Simulation summary

compound, space group, theory, electron mass 2° off the a-axis [m0], electron effective mass along b [m0], electron effective mass at 2° from the normal to the ab plane [m0]
CaTiVO5, "C2/c, monoclinic", r2SCAN+U, 1.2, 1.3, 1.4